r2SCAN meta-GGA predicts that cesium thallium tin chloride (Cs3TlSn2Cl12) in #115 (remark: doubtful) has a mh* (harmonic average over directions) of 1.905 m_e. DFT-LDA gives the (10-10) facet of Ag-Pd-Au-Sn compound AgPd2AuSn2 in #164 (film thickness 8.0 Å) (remark: doubtful: the cells may differ in a second way, such as a distortion that only some of them made, so their differences needn't come from the stated change) a WF of 4.78 eV. DFT (PBE) predicts that cadmium at the gallium position (Cd_Ga) in CuPt-ordered In0.5Ga0.5As in #160 (sublattice concentration 1/7) has a calculated energy gap between occupied and unoccupied states of 0.000 eV. DFT (PBE) predicts that the Pt-Rh compound Pt5Rh3 in #139 (remark: doubtful) has a ΔH_mix from the Fm-3m end members Rh and Pt of -12.74 meV atom⁻¹. PBE+D3(BJ) gives bismuth at the niobium position (Bi_Nb) in NbS2 (niobium(IV) sulfide) in #194 (sublattice concentration 1/8) a substitution energy of 4.58 eV. rVV10 gives a 2D slab of 2H-tungsten(IV) telluride (3 ML) an E_vac − E_CBM of 3.84 eV. r2SCAN meta-GGA predicts that a 2D slab of ordered W0.5Mo0.5SSe in #8 (2 ML) (remark: doubtful) has an E_vac − E_CBM of 3.92 eV. PBE+D3(BJ) predicts that vanadium at the titanium position in ordered Hf0.5Ti0.5Cl4 in #3 (sublattice concentration 1/4) has a substitution energy of 2.36 eV. DFT (PBE) gives the (001) facet of cadmium arsenide (CdAs) in #61 (film thickness 12.2 Å) an E_vac − E_CBM of 4.12 eV. DFT-LDA gives the (001) surface of Cu3Al in Pmmn (9.1 Å film) a near-Fermi-level density of states (DOS, window half-width ≈ 0.2 eV) of 0.315 states/eV per atom. DFT (PBEsol) predicts that cadmium magnesium zinc oxide (CdMg3Zn2O6) in #1 has a crystal density of 4.562 g/cm^3, a mean nearest-neighbour (NN) spacing of 1.985 Å, a lattice parameter along the a axis of 5.746 Å, a length of lattice vector b of 5.751 Å, a c of 6.191 Å and a mean interatomic distance between zinc and its 4 nearest neighbouring atoms of 1.999 Å. DFT (PBEsol) predicts that the (0001) facet of Li-Mg-Pb compound Li2MgPb in #194 (film thickness 8.6 Å) (remark: doubtful: the k-mesh, or the interpolation on it, may be too coarse) has a WF of 2.94 eV. RPBE predicts that Ge3C in P-4m2 has a near-Fermi-level density of states (DOS, window half-width ≈ 0.4 eV) of 0.131 states/eV per atom. PBE0@PBE predicts that the (11-20) surface of Rb4PtPdC4 in P-3m1 (5.3 Å film) has an E_vac − E_CBM of 0.43 eV. HSE06 hybrid DFT gives the neutral sulfur vacancy (V_S) in a sheet of SSeW (supercell of 36 atoms) (remark: doubtful) a VBM depth below vacuum of 5.42 eV. HSE06 hybrid DFT predicts that a 2D slab of ordered Hf0.5Zr0.5S2 in #12 (3 ML) has an E_vac − E_CBM of 5.02 eV.